DFT results

Calculations on the reaction O-H* + Hf(NMe2)4 → O-Hf(NMe2)3* + HNMe2 (Hf(NMe2)4 = tetrakis(dimethylamido)hafnium) at a full inhibitor layer of 1,3-diisopropylimidazol-2-ylidene (bound by IiPr + H* → C9H17N2*; 0.7 per nm²) on amorphous SiO2 with 4.1 OH/nm² (1.45 nm² supercell) with HSE06-D3(BJ)//r²SCAN+rVV10 (remark: not checked against measurements; from a constrained structure, not a true saddle; one patch of a glass that a learned potential made; the slab has a lower form) yield an E_TS relative to the separated reactants of -1.12 eV and a surface reaction barrier starting from the adsorbed state of 0.29 eV.